Crystal  Space group  Case  Method  Remark  Result
polar orthorhombic (Pca21) ZrO2 with Sc on 12.5% of the cation sites and F on 6.25% of the anion sites  -  unstressed, one Zr28Sc4O60F4 SQS, uniform polarization inversion, polar → tetragonal → reversed polar  r2SCAN+rVV10  -  transition-state cell volume normalized per cation site 33.90 Å³; calculated band-gap energy (at the transition state) 4.58 eV
bare TiN(100)  -  full inhibitor layer of diethyl disulfide (bound by Et2S2 → 2 C2H5S*), 1.78 nm² cell, 2.8 molecules per nm²  optB88-vdW//r2SCAN+rVV10  r2SCAN+rVV10 missed its lab check on layers' densities and losses; its electronic state is in doubt  mean reaction energy, ΔE_rxn, per molecule -2.70 eV; ΔE for re-adding the most weakly bound molecule to the layer -2.45 eV
amorphous InGaZnO_x (In/Ga/Zn molar ratio 1/1/2)  -  O atom (bonded to 1 In, 1 Ga and 1 Zn at 1.78 to 2.10 Å), quenched sample no. 5, free of defects  r2SCAN with semicore states  such values missed their lab check; a learned potential made the glass; the sign means little, as η is near 1  ¹⁷O NMR quadrupolar coupling parameter C_Q 4.11 MHz
CH3CC adsorbed on the Si-terminated Mo3Si(110) surface  -  -  r2SCAN+rVV10//rev-vdW-DF2  the same calculation in rev-vdW-DF2 missed its lab check  formation energy ΔEf with respect to gaseous CH4 and H2 3.78 eV
gaseous BMe(NH2)2  -  name: diamino(methyl)borane  B2GP-PLYP-D3(BJ)//ωB97X-D3(BJ)  not checked against measurements  adiabatic IP 9.08 eV
amorphous Ga-Zn oxide (Ga:Zn = 5:1)  -  Ga atom (bonded to 4 O and 1 H; to 4 O without the defect; 2.10 Å from the defect) at interstitial H (charge -1; as H on metal; nearest metals Ga at 1.6 Å, Ga at 2.1 Å, Ga at 3.0 Å, Ga at 3.1 Å and Zn at 3.3 Å)  r2SCAN meta-GGA  not checked against measurements; a learned potential made the glass; usually not the lowest form at this charge; includes a lasting rearrangement of the glass; without the cell's charged background, about 0.2 eV higher per unit of positive charge; with the core hole its sign may differ  Ga 1s BE shift (initial state only) vs. mean Ga BE of the defect-free film 0.23 eV; Ga 1s binding energy shift in the initial-state approximation, relative to the same atom without the defect 0.03 eV
a-Ta2O5 (4.7 OH/nm²)  -  reaction HfCp(OMe)3 → Hf(C5H5)(OMe)2* + OMe* (HfCp(OMe)3 = (cyclopentadienyl)trimethoxohafnium), supercell area of 1.27 nm²  r2SCAN+rVV10  this method missed its lab check on barriers; crowded by its periodic images; one patch of a glass that a learned potential made; the saddle may be that of another motion; the slab has a lower form  energy of the transition state with respect to the separated reactants -1.65 eV
LaLuO3 with the perovskite structure  -  epitaxial (001) film, +1% in-plane biaxial strain, P21/m symmetry, axes apc ≤ bpc  DFT (PBEsol)  the same calculation in r2SCAN+rVV10 missed its lab check; r2SCAN+rVV10 missed a lab check of how strain shifts anatase's soft mode  soft-mode frequency (E ∥ a) 125 cm⁻¹; soft-mode frequency along the b axis 84 cm⁻¹; soft-mode frequency ωs in the c direction 125 cm⁻¹; relative weight of the soft mode in the phonon part of the permittivity (E ∥ a) 0.20; fraction of the b-axis ionic permittivity due to the soft mode 0.38; relative contribution of the soft mode to the lattice dielectric constant along c 0.22
wurtzite GaN with Er on 50% of the cation sites  -  stress-free, one quasi-random Ga24Er24N48 cell, single domain  r2SCAN meta-GGA  not checked against measurements  elastic constant C11 199 GPa; elastic constant C12 121 GPa; elastic constant C13 115 GPa; elastic constant C33 166 GPa; elastic constant C44 67 GPa
P21/c monoclinic phase of Hf0.5Zr0.5O2 with Lu dopants at 18.8% of cation sites and charge-neutralizing O vacancies at 4.69% of sites  -  fully relaxed, single Hf13Zr13Lu6O61 SQS  DFT-LDA  not checked against measurements; the polar phase is strongly distorted; the monoclinic phase is strongly distorted  E − E_Pca2_1 -14.7 meV per formula unit
hexagonal wurtzite AlN containing indium on 25% of cation sites, arranged as whole columns along [0001]  -  Al36In12N48 supercell, cell shape and volume relaxed to zero stress  DFT (PBEsol)  not checked against measurements  lattice parameter a 3.214 Å; lattice parameter c 5.166 Å
added Al atom in a-TaB2  -  initial guess: largest voids, structure relaxed, mean across sites  r2SCAN meta-GGA  a learned potential made the glass  Bader charge of Al at the saddle point of the lowest-barrier hop 2.01 e; V_Bader(Al) at the lowest-barrier saddle point 5.4 Å³; magnetic moment of Al at the easiest hop's saddle 0.0 μ_B; minimum Al–neighbour separation at the saddle point of the most facile hop 2.03 Å
monoclinic gallium(III) oxide  -  Cl(O)–Be(Ga) complex, charge 0, at a 4-fold site of Ga and a 3-fold site of O, Cs symmetry  PBEsol at r2SCAN's lattice  -  average Be–O bond length over 3 bonds to the defect Be 1.609 Å
wurtzite BeO  P63mc  Sb on Be's site, charge +1, no free-carrier scattering, 1e20 defects/cm³, averaged over directions  HSE06 (partly with r2SCAN force constants) + T-matrix and Boltzmann transport  the same calculation in r2SCAN missed its lab check on dopants that give free carriers; the defect's scattering is probably a little low  lattice thermal conductivity suppression (1 − κL/κL,0) at 300 K 70 %; Δ(1/κ) at 300 K 6.1 m K/kW
a-TiO2 (4.1 OH/nm²)  -  reaction BuSH → SBu* + H* (by S-H scission; BuSH = butanethiol), 1.46 nm² slab cell, gas phase at 10 Pa  transition-state theory on optB88-vdW//r2SCAN+rVV10  r2SCAN+rVV10 missed its lab check on sticking probabilities; one patch of a glass that a learned potential made; the product can fall back, so it assumes a further step that takes 1 s; the product is barely a minimum; with estimated vibrations  log10 of the site-normalized net reaction rate in s⁻¹ at 150 °C, with competing channels neglected -6.0; log10 of the site-normalized net reaction rate in s⁻¹ at 250 °C, with competing channels neglected -7.4; log10 of the site-normalized net reaction rate in s⁻¹ at 350 °C, with competing channels neglected -8.6; log10 of the site-normalized net reaction rate in s⁻¹ at 450 °C, with competing channels neglected -9.4
aqueous conversion of [Cd(NO3)(OH)(H2O)4] (distorted octahedral, singlet, ligand bound by 1 O) to [Cd(NO3)(OH)(H2O)2] (trigonal bipyramidal, singlet, ligand bound by 2 O)  -  balanced by liquid water; ligand, in any protonation state: nitrate  r2SCAN-D4/SMD//B3LYP-D4 with no outer waters  not checked against measurements  standard Gibbs energy change (ΔG°, 25 °C) -5.4 kJ/mol
diffusion of the O self-interstitial along the (-111) twin boundary in monoclinic ZrO2  -  q = -2  r2SCAN meta-GGA  not checked against measurements; no finite-size charge correction; the two grains differ in potential  diffusion barrier along [101] 1.35 eV; migration barrier in the plane, perpendicular to [101] 1.35 eV; lowest activation energy for migration along the boundary minus that in the bulk 1.15 eV
β-silicon nitride  -  point defect P(N), on the 6h site with 3 Si neighbours at a mean 1.74 Å, elemental reservoirs  HSE06 hybrid DFT  not checked against measurements  defect formation enthalpy with the Fermi energy at midgap 4.80 eV; defect charge state q (EF at midgap) 0.00 e; ΔEf(q = +1) with the Fermi energy at the VBM 3.96 eV; ΔEf(q = 0) with the Fermi energy at the VBM 4.80 eV; ΔEf(q = -2) with the Fermi energy at the VBM 14.80 eV
zinc-blende aluminum phosphide  F-43m  point defect Y(Al)  DD-RSH-CAM  a charge may not be stable  highest stable charge state 2 e
H-free a-SiO_xC_y with 9 at.% C (cell composition Si42C10O64)  -  one N2 molecule, at one supercell's bottleneck, ringed by 9 Si and 9 O atoms and centred 2.44 Å from the nearest atom of the empty host, with a closest N–O contact of 2.56 Å  PBE0-D3(BJ) on r2SCAN+rVV10 geometries  not checked against measurements; the glass is a bond-switching model; for the intact gas, which may also react with the glass  permeation energy barrier ΔE_perm (top of the easiest pathway through the glass, with the free gas as zero) 0.32 eV; migration barrier from the lowest-energy site to the highest saddle point on the most favorable path through the glass 0.62 eV
pseudomorphic Co overlayer on Mo(110)  -  -  rev-vdW-DF2  the same calculation in r2SCAN+rVV10 missed its lab check on wetting  energy change per atom on transferring metal from its unstrained bulk to monolayer 1 (negative when it wets) 0.08 eV; incremental formation energy per atom of layer 2 vs. unstrained bulk metal 0.30 eV; incremental formation energy per atom of layer 3 vs. unstrained bulk metal 0.34 eV; change in surface energy on adding the first monolayer, relative to the bulk metal 0.17 J/m2; per-atom atomization energy of the first adsorbed monolayer, to free atoms and the bare substrate 5.09 eV
gas-phase reaction AlMe2(OEt) → AlMe2(OH) + C2H4  -  -  ωB97M-V//PBE0-D3(BJ)  not checked against measurements  enthalpy change of the reaction at 298 K 51.9 kJ/mol; reaction Gibbs free energy at 298 K and 1 bar 7 kJ/mol; reaction Gibbs free energy at 500 K and 1 bar -25 kJ/mol; reaction Gibbs free energy at 700 K and 1 bar -58 kJ/mol
fluorine adatom on a free-standing trigonal-prismatic (2H) MoSe2 monolayer  -  -  HSE06 hybrid DFT  such values missed their lab check  (+/0) charge transition level above the VBM 0.45 eV; (+/0) charge transition level below the CBM 1.52 eV; CTL (+1/0) w.r.t. vacuum -5.27 eV; (0/−) charge transition level above the VBM 0.91 eV; (0/−) charge transition level below the CBM 1.06 eV; CTL (0/-1) w.r.t. vacuum -4.81 eV
bare amorphous InGaZnO4  -  C atom (in CH3; bonded to 3 H, and to Ga of the surface) of the adsorbed product of the step AlMe2* → AlMe* + Me* (earlier: AlMe3 monomer dissociates at its bond to Me), coverage 0.86 per nm²  PBEsol ΔSCF on r2SCAN+rVV10 geometries  not checked against measurements; one small patch, and a learned potential made the glass; the product may have lower forms  ΔBE(C 1s) vs. C bonded to 3 H and Al in AlMe3(g) 0.15 eV